Calculated properties

Q: What does PBE0-D3(BJ)//ωB97X-D3(BJ) give for Cl⁻ formation from gaseous Al(SiCl3)Cl2 by electron-induced ion-pair dissociation, leaving Al(SiCl3)Cl⁺ (remark: not checked against measurements)?
A: The thermochemical threshold at 0 K is 8.53 eV.

Q: What does r2SCAN+rVV10//rev-vdW-DF2 give for the reaction Mo((CH3)3CN)2(N(CH3)2)* → Mo((CH3)3CN)(N(CH3)2)* + (CH3)3CN* on Mo(111) (remark: the same calculation in rev-vdW-DF2 missed its lab check)?
A: The forward activation barrier from the adsorbed reactant is 0.35 eV.

Task: estimate the HSE06 on r2SCAN geometries result for an In atom (neighbours O at 2.10, 2.11, 2.12, 2.18 and 2.19 Å; nearest metal In at 3.07 Å; 4.87 Å from the defect) at an O vacancy (charge +1; the missing O was bonded to 2 In and 2 Zn; nearest metals In at 2.1 Å, Zn at 2.2 Å, In at 2.3 Å, Zn at 2.5 Å and Zn at 3.5 Å) in a-In–Ga–Zn–O with cation ratio In:Ga:Zn = 2:1:1 (remark: a learned potential made the glass; it may ionize in a larger cell; this form is never the stable one in HSE06).
Answer: s-orbital spin population in the atom's PAW sphere 0.002 electrons, α minus β p-electron population in the atom's PAW sphere 0.001 electrons and nd↑ − nd↓ in the atom's PAW sphere 0.000 electrons

Q: What does DFT-r2SCAN give for a Zn atom (bonded to 4 O; 3.77 Å from the defect) at interstitial H (charge -1; as H on metal; nearest metals Zn at 1.6 Å, Zn at 1.7 Å, In at 3.0 Å, Zn at 3.3 Å and In at 3.4 Å) in amorphous In-Zn oxide (In:Zn = 2:1) (remark: such values missed their lab check; a learned potential made the glass; usually not the lowest form at this charge)?
A: The ⁶⁷Zn C_Q is 18.3 MHz and the quadrupolar asymmetry parameter ηQ is 0.88.